Formula  Space group  Case  Method  Remark  Result
gas-phase reaction [Li(OMe)]2 → 2 Li(OMe)  -  -  a collision-limit estimate on ωB97M-V//PBE0-D3(BJ)  not checked against measurements  log10 k∞ (s⁻¹), upper bound, 400 °C -1.3
ML MoS₂:F (F in place of S, 2.9 per nm²)  -  recoil ejection of Mo from the surface, kick along the outward normal to the Mo atom, which has 3 Mo-S and 3 Mo-F bonds to the surface and lies 1.51 Å below the highest atom, 1.40 nm² cell at 0 K  DFT-r2SCAN  -  average Mo-S bond length to the surface before the kick 2.38 Å; average Mo-F bond length to the surface before the kick 2.14 Å; net Bader charge of the kicked molybdenum atom prior to recoil 1.33 e; avg. Bader charge (bonded F neighbors, pre-kick) -0.67 e; avg. Bader charge (bonded S neighbors, pre-kick) -0.59 e
GaN  P63mc  cleavage through a sheet of In on Ga sites in the (10-10) plane, wurtzite structure, 1.51 In per nm² or 1 per 4 primitive cells of the plane, neutral cell, cut between atomic planes 1.84 Å apart, with Ga and N outermost on both sides  DFT-r2SCAN  on a k-mesh that may miss the band edges  calculated energy gap Eg with the separation across the cleavage plane rigidly increased by 0.25 Å 2.03 eV; calculated energy gap Eg with the separation across the cleavage plane rigidly increased by 0.45 Å 1.84 eV; calculated energy gap Eg with the separation across the cleavage plane rigidly increased by 0.65 Å 1.63 eV; calculated energy gap Eg with the separation across the cleavage plane rigidly increased by 0.9 Å 1.37 eV; calculated energy gap Eg with the separation across the cleavage plane rigidly increased by 1.4 Å 0.96 eV; calculated energy gap Eg with the separation across the cleavage plane rigidly increased by 2.2 Å 0.67 eV
monoclinic ZrO2  P21/c  Ga on Zr's site next to Ti on Zr's site, charge 0, spin 1/2, about C1 symmetry, nucleus: Ti with 7 O at 1.85 to 2.48 Å, part of the defect, 1.96 Å from the atom with the most spin  DFT-HSE06  transition-metal guests' couplings missed their lab check; a lower, rearranged state exists; much of the isotropic part may be the PAW potential's error; the orbital term is left out, and may be large  smallest-magnitude principal value of the ⁴⁷Ti hyperfine tensor 4.31 MHz; principal value of A(⁴⁷Ti) with the second-largest magnitude 4.62 MHz; ⁴⁷Ti principal hyperfine coupling constant (largest in magnitude) 5.10 MHz; core-polarization contribution to the ⁴⁷Ti isotropic hyperfine coupling -1.96 MHz
the aqueous cleavage of the Si-O bond of Si(OH)3-OSi(NH2)3 (a cluster model of silicon oxynitride) by HF  -  3 further explicit waters, etchant at 1 mol/L, associative path  ωB97M-V/C-PCM//B3LYP-D4  this method missed its lab check  free energy of the pre-reaction complex with respect to the isolated reactants at 25 °C -13.6 kJ mol⁻¹; activation free energy from the separated reactants to the first transition state (Si–F bond formation) at 25 °C 19.1 kJ mol⁻¹; Gibbs free energy of the intermediate (adduct) relative to the separated reactants at 25 °C -8.6 kJ mol⁻¹; relative free energy of TS2 at 25 °C (Si-O cleavage, separated reactants taken as zero) 29.0 kJ mol⁻¹; free energy of the product complex with respect to the isolated reactants at 25 °C 10.3 kJ mol⁻¹
hydroxylated bixbyite Y2O3(111), with 3.1 bridging OH per nm²  -  reaction O-H* + InMe3 → O-InMe2* + CH4 (first ligand exchange), 1.94 nm² cell  transition-state theory on ωB97M-V//r2SCAN+rVV10  r2SCAN+rVV10 missed its lab check on barriers  log10(k/s⁻¹) from the adsorbed state at 100 °C -6.0; log10(k/s⁻¹) from the adsorbed state at 200 °C -2.0; log10(k/s⁻¹) from the adsorbed state at 300 °C 0.6; log10(k/s⁻¹) from the adsorbed state at 400 °C 2.5
amorphous indium gallium zinc oxide with an atomic ratio of In:Ga:Zn = 3:1:1  -  O atom (of a hydroxyl; neighbours Ga at 1.93 Å (which has 4 O), Zn at 2.08 Å (5 O), In at 2.22 Å (6 O); H at 1.015 Å; 1.01 Å from the defect) at interstitial H (charge -1; as a hydroxyl; nearest metals Ga at 2.4 Å, Zn at 2.5 Å, In at 2.6 Å, In at 2.8 Å and In at 2.9 Å)  HSE06 on r2SCAN geometries  such values missed their lab check; a learned potential made the glass; it may ionize in a larger cell; metals trap two of the electrons, and in HSE06 such forms are almost never as stable as charge +1; includes a lasting rearrangement of the glass  oxygen-17 quadrupolar coupling C_Q -3.43 MHz; quadrupolar asymmetry parameter ηQ 0.56
hydroxylated monoclinic HfO2(-111), with 2.3 terminal OH, 2.3 bridging OH and 2.3 H2O per nm²  -  reaction O-H* + GaMe3 → O-GaMe2* + CH4 (first ligand exchange), 1.31 nm² cell  transition-state theory on r2SCAN+rVV10  this method missed its lab check on barriers; other bonds change too  log10(k/s⁻¹) from the adsorbed state at 100 °C 4.8; log10(k/s⁻¹) from the adsorbed state at 200 °C 6.6; log10(k/s⁻¹) from the adsorbed state at 300 °C 7.8; log10(k/s⁻¹) from the adsorbed state at 400 °C 8.7
amorphous In-Ga-Zn oxide (In:Ga:Zn = 1:4:1)  -  O atom (bonded to 2 Ga and 1 Zn at 1.82 to 1.96 Å), defect-free, quenched sample 7  HSE06 on r2SCAN geometries  such values missed their lab check; a learned potential made the glass  oxygen-17 quadrupolar coupling C_Q -4.98 MHz
non-crystalline Ga₂O₃  -  O atom (bonded to 3 Ga; 2.72 Å from the defect) at an O vacancy holding two H (charge +2; as one H on metal and a hydroxyl; the missing O was bonded to 3 Ga; nearest metals Ga at 1.8 Å, Ga at 1.9 Å, Ga at 2.3 Å, Ga at 3.0 Å and Ga at 3.7 Å)  DFT-r2SCAN  such values missed their lab check; a learned potential made the glass  oxygen-17 quadrupolar coupling C_Q 4.76 MHz; quadrupolar asymmetry parameter ηQ 0.43
amorphous indium gallium zinc oxide with an atomic ratio of In:Ga:Zn = 3:2:1  -  O atom (bonded to 2 In, 1 Ga and 1 Zn; 3.22 Å from the defect) at interstitial H (charge -1; as H on metal; nearest metals Zn at 1.8 Å, In at 1.8 Å, In at 2.7 Å, Zn at 3.3 Å and Zn at 3.3 Å)  DFT-r2SCAN  not checked against measurements; a learned potential made the glass; usually not the lowest form at this charge; without the cell's charged background, about 0.2 eV higher per unit of positive charge; with the core hole its sign may differ  initial-state contribution to the O 1s binding energy shift from the average over O atoms in the defect-free film -0.02 eV; O 1s BE shift (initial state only, same atom, defective minus pristine) 0.03 eV
Ir(111), with a quarter layer of O in fcc hollows (2×2)  -  Cl atom (bonded to Ir of the surface) of reacted GaCl3 (split into Cl2Ga (on Ir) and Cl (on Ir)), coverage 0.98 per nm²  r2SCAN on r2SCAN+rVV10 geometries  other products may be lower  net Bader charge of the chlorine atom in the ground state -0.39 e; Cl Bader charge (core-hole state, incl. hole charge) 0.06 e; adsorbate Bader electron gain in the core-hole state (overstates charge transfer) 0.62
the first transition state in the aqueous cleavage of the Si-N bond of Si(NH2)2(OH)-NHSiH3 (a cluster model of silicon nitride) by H3PO4  -  no further explicit waters, etchant at 1 mol/L, associative path; at this point: Si-O forms and H transfer  ωB97M-V/SMD//B3LYP-D4  -  Wiberg bond order (WBO) of the silicon–nitrogen bond to the leaving group 0.84; intrinsic atomic orbital (IAO) charge on the Si center 1.83 e; q_IAO(leaving N) -1.19 e; Wiberg index for the partially formed Si-O bond 0.10
monoclinic As₂Se₃  -  interstitial Au (Auᵢ)  r2SCAN+rVV10 with HSE06 band edges  a lower state may be missing; spin-orbit coupling matters here, and is left out; less sure for a partly filled d or f shell; a charge may not be stable; an unsure finite-size correction  (+3/+2) CTL above the VBM 0.07 eV; (+3/+2) CTL below the CBM 1.93 eV
Ge₄SeS₃  P-1, No. 2  interstitial Pd (Pdᵢ), an ordered alloy  r2SCAN+rVV10 with HSE06 band edges  a lower state may be missing; a further charge may be stable; a charge may not be stable  highest stable charge state 2 e
unsupported 6-cation-layer ZrO₂ (101) slab cleaved from the tetragonal P42/nmc phase  -  indexed on a 3.6 × 3.6 × 5.2 Å cell, with 2 H2O taken up on each face, doped with 2 La for Zr and 1 O vacancy per 45 Å² cell, dopants in the second cation layer  r2SCAN+rVV10  not checked against measurements; includes a lasting rearrangement of the host  average effective coordination number of La 7.7; average nearest-neighbor bond length of La 2.439 Å; average q_Bader(La) 2.14 e; minimum La–La separation 3.60 Å; d_min(La–V_O) 3.98 Å; average change in bond vectors far from the dopants 0.02 Å